When gaseous PtOF (name: fluorooxoplatinum) is calculated with B2GP-PLYP-D3(BJ)//ωB97X-D3(BJ) (remark: not checked against measurements; a ground state's spin is unsure; spin-contaminated), the adiabatic ionisation potential (AIP) is 11.17 eV.
When gaseous RhClBr2 (name: dibromochlororhodium) is calculated with B2GP-PLYP-D3(BJ)//ωB97X-D3(BJ) (remark: not checked against measurements; a ground state's spin is unsure; the ion may have a lower form), the adiabatic ionisation potential (AIP) is 9.30 eV.
When gaseous MoF2Cl3 (name: trichlorodifluoromolybdenum) is calculated with CCSD(T)//ωB97X-D3(BJ) (remark: not checked against measurements), the adiabatic ionisation potential (AIP) is 9.34 eV, the electron affinity (vertical) is 3.54 eV, the electron affinity (adiabatic) is 4.01 eV and the negative-ion vertical detachment energy is 4.29 eV.
We ran r2SCAN-D4//ωB97X-D3(BJ) on gaseous AlCl2(NHMe) (name: dichloro(methylamido)aluminium) (remark: not checked against measurements) and found that its adiabatic ionisation potential (AIP) is 8.77 eV, its electron affinity (adiabatic) is 0.77 eV and its negative-ion vertical detachment energy is 1.83 eV.
We ran B2GP-PLYP-D3(BJ)//ωB97X-D3(BJ) on gaseous GaO2 (name: gallium dioxide) (remark: not checked against measurements; a ground state's spin is unsure) and found that its adiabatic ionisation potential (AIP) is 10.50 eV.
We ran B2GP-PLYP-D3(BJ)//ωB97X-D3(BJ) on gaseous Mn(OAc)2 (name: bis(acetato)manganese) (remark: not checked against measurements) and found that its adiabatic ionisation potential (AIP) is 8.24 eV.
We ran r2SCAN-D4//ωB97X-D3(BJ) on gaseous PMe2(iPr) (name: isopropyldimethylphosphine) (remark: not checked against measurements) and found that its adiabatic ionisation potential (AIP) is 7.35 eV.
When gaseous SiHF2 (name: difluorosilyl radical) is calculated with r2SCAN-D4//ωB97X-D3(BJ), the adiabatic ionisation potential (AIP) is 8.54 eV.